DFT results

According to r2SCAN+U, PbMoF6 (space group R-3) has a formation energy of -2.67 eV atom⁻¹.